DFT results

We ran r²SCAN+rVV10 on a sheet of WMoO$_6$ (Pm, #6) (2L) (remark: doubtful) and found that its ionization potential is 8.03 eV.

We ran r²SCAN on a substitutional Pt impurity at the Pd site in CaPd$_3$Au$_2$ (P6/mmm, #191) (16.7% Pt doping) and found that its lattice constant a is 5.393 Å, its c-axis lattice parameter is 4.515 Å, its average bond length at the dopant site (8 nearest neighbors) is 2.722 Å and its relative variation of the volume per atom is 0.076 %.